trigonal Ta4V5WC5 in P3m1, no. 156, boron on the carbon site (site 1 of 5), 20% B doping by DFT-r2SCAN → density of states within about 0.4 eV of the Fermi level 0.438 states/eV per atom
tetragonal ZrNb2Al in P4/mmm, no. 123, indium on the aluminum site, substitution level 1/8 by r²SCAN+SOC → substitution energy 0.36 eV
(010)-oriented orthorhombic YbBr2 surface in Pnnm, no. 58, 16.9 Å thick film by DFT-HSE06 → mean distance to the nearest neighbour 2.845 Å, distance between the film's outermost nuclei 16.42 Å, shortest distance between two atoms 2.791 Å
tetragonal Sr2Zn7In in P-4m2, no. 115, neutral missing strontium atom, 30 atoms per supercell by DFT-HSE06 → density of states within about 0.4 eV of the Fermi level 0.410 states/eV per atom
ScHfIr2 in P4/mmm, Ti substituting for Sc, 1 in 8 by r²SCAN+SOC → density of states within about 0.4 eV of the Fermi level 0.570 states/eV per atom
hexagonal MnWN2 in P6_3/mmc, no. 194, neutral missing nitrogen atom, 32 atoms per supercell by DFT-HSE06 → density of states within about 0.4 eV of the Fermi level 0.206 states/eV per atom, spin polarisation near the Fermi level 33.48 %, largest spin moment on one atom 4.059 μB
tetragonal NbSi4C5 in I-4m2, no. 119, boron on the carbon site (site 2 of 3), substitution level 1/25 by vdW-DF2 (remark: doubtful: it includes the strain energy of another functional's geometry) → substitution energy 0.97 eV
Nb4Rh5As5 in C2, Pt substituting for Rh (7-fold site), 1 in 10 by mTASK → calculated widest gap near the Fermi level 1.181 eV, calculated gap between filled and empty levels 0.000 eV